First-principles data

tetragonal Rh2FeO4 in I41/amd, #141, double counting: following, bands: pbesol, kelvin: 600, wavelength: 633; PBEsol+DMFT at 600 K with no U on the anions; paramagnetic-phase gap from DMFT optics: 0.7 eV; DMFT reflectance at 633 nm: 29 %; DMFT absorption coefficient at 633 nm: 14.8 per μm; photon energy at α = 5 × 10⁴ cm⁻¹ for an insulator in DMFT: 1.3 eV; share of incident solar energy absorbed by a 200 nm thin film in DMFT: 76 %
Ni4SiO7 in P63, double counting: following, bands: r2scan, kelvin: 600, wavelength: 633; r2SCAN+DMFT at 600 K with no U on the anions; paramagnetic-phase gap from DMFT optics: 1.3 eV; DMFT reflectance at 633 nm: 25 %; DMFT absorption coefficient at 633 nm: 16.9 per μm; photon energy at α = 5 × 10⁴ cm⁻¹ for an insulator in DMFT: 1.3 eV; share of incident solar energy absorbed by a 200 nm thin film in DMFT: 68 %
monoclinic PtMnO4 in P2/c, #13, double counting: following, bands: pbesol, kelvin: 600, wavelength: 633; PBEsol+DMFT at 600 K with no U on the anions; paramagnetic-phase gap from DMFT optics: 0.7 eV; DMFT reflectance at 633 nm: 34 %; DMFT absorption coefficient at 633 nm: 22.8 per μm; photon energy at α = 5 × 10⁴ cm⁻¹ for an insulator in DMFT: 1.1 eV; α_sol (200 nm insulator film, DMFT): 81 %